DFT results

compound	symmetry	method	mean electron mass [m_e]
MgCdZnTe₂Se	C2, no. 5	AM05	0.11
K₂PdH₆	Fm-3m, no. 225	MS1	0.63